First-principles data

PBEsol predicts that ordered Sn0.25Si0.75O2 (space group No. 10) has a conduction-band effective mass of 0.43 m_0.

PET-OMat-S (machine-learned potential) gives Ti2TaZrSi4 (space group No. 47) a lowest q = 0 optical phonon frequency ν_opt (minus sign if imaginary) of -77.37 cm-1.